With DFT (LDA), we obtain for TiFeCuIn (F-43m) (remark: not the ground state) a DOS within ~0.2 eV of EF of 0.842 states/eV per atom, an average Fermi velocity of 2.870 10⁵ m/s, a degree of spin polarisation around EF of -0.62 % and a largest local magnetic moment (spin contribution) of 1.048 μ_B.

With DFT-r2SCAN, we obtain for Ge4SSeTe2 (R3m) a ΔEf of -0.08 eV/atom.

With DFT-PBEsol, we obtain for Nb3C2As (P6_3/mmc) a lowest optical-branch frequency at the BZ center (negative for an imaginary mode) of 79.41 cm-1, a ρph(300 K) in the ab plane of 63.05 micro-ohm cm, a phonon contribution to the c-axis resistivity at 300 K of 45.30 micro-ohm cm, an e-ph coupling constant of 1.119 and an electron mean free path at 300 K of 2.093 nm.

With LDA (VWN), we obtain for FrRbLuInI6 (F-43m) (remark: doubtful: it includes the strain energy of another functional's geometry) a Fr2LuInI6–Rb2LuInI6 mixing energy (Fm-3m endmembers as reference) of 0.009 meV atom⁻¹.

Calculations on Ag2TiSTe2 (Cmc2_1) with PET-MAD-S 1.6 (machine-learned potential) (remark: doubtful: the cells may differ in a second way, such as a distortion that only some of them made, so their differences needn't come from the stated change) yield a ΔEf of -0.57 eV/atom.

Calculations on calcium tin oxide (R-3) (-2% axial strain in the [11-20] direction) with DFT-PBEsol (remark: without LO-TO splitting) yield a top zone-centre optical mode of 607 cm-1.

With DFT-r2SCAN, we obtain for Ga2Al2N3As (P3m1) a unit-cell edge length a of 3.318 angstrom, a lattice constant c of 11.11 angstrom, a ρ of 4.864 g/cm^3, an average nearest-neighbour interatomic distance of 1.994 angstrom, a minimum distance from As to its nearest neighbors of 2.295 angstrom and a longest As bond length in the first coordination shell of 2.476 angstrom.

With HSE06+D3(BJ), we obtain for Si3GeTe4I4 (P1) a calculated Eg^dir of 1.401 eV.

Calculations on Cs2AgCl (P4/mmm) with DFT-PBEsol (remark: without LO-TO splitting) yield a top zone-centre optical mode of 107 cm-1.

With DFT-PBEsol, we obtain for MgAgCu2 (P4/mmm) a DOS within ~0.2 eV of EF of 0.305 states/eV per atom, an average Fermi velocity of 10.56 10⁵ m/s, a Hill-averaged shear modulus GH of 40.73 GPa, an aggregate Young's modulus Y (VRH) of 108.4 GPa, an elastic stiffness coefficient c11 of 134.7 GPa and an elastic stiffness coefficient c12 of 88.80 GPa.

With MACE-MPA-0 (machine-learned potential), we obtain for Co6Zn3SnPb2 (Immm) a ΔEf of 0.20 eV/atom.

Calculations on PtNiCuAl3 (P4mm) with MACE-MPA-0 (machine-learned potential) yield a bulk modulus of 166 GPa.

Calculations on LuIn2AuO6 (P-1) with DFT-r2SCAN yield a ρ of 9.123 g/cm^3, an average nearest-neighbour interatomic distance of 2.053 angstrom, a unit-cell edge length a of 3.403 angstrom, a b lattice parameter of 5.424 angstrom, a lattice constant c of 7.028 angstrom and a Lu-site bond length averaged over the 6 nearest neighbours of 2.221 angstrom.

Calculations on W3MoS3Se5 (P3m1) with HISS yield a calculated Eg^dir of 1.286 eV.

With MGGAC, we obtain for YZrAl6 (P-6m2) a calculated E_gap of 0.00 eV.

With SevenNet-l3i5 (machine-learned potential), we obtain for Sr2GeO4 (Ama2) (-1% biaxial strain in the (010) plane) a cell volume per atom of 16.0 Å³/atom.